Substitutional Te on the Sn site (TeSn) in romarchite (tin monoxide) (1 in 16) was studied in DFT-HSE06, where its density of states within about 0.4 eV of the Fermi level equals 0.026 states/eV per atom.

Within DFT-HSE06, a neutral Sc-site vacancy (VSc) (next to 4 Pt and 4 Ru) in trigonal Sc3Ru2Pt [P-3m1] (36-atom cell, from the pure elements) (remark: doubtful: it includes the strain energy of another functional's geometry) is found to have a formation energy of 5.06 eV.

Within MACE-MPA-0 (machine-learned potential), Be substituting for Au in Au3Cu [Pm-3m] (1 in 24) is found to have a substitution energy of 0.23 eV.

tetragonal CsAuBr3 perovskite(100) surface (3.8 Å film) was studied in DFT-r2SCAN, where its electron affinity equals 5.16 eV.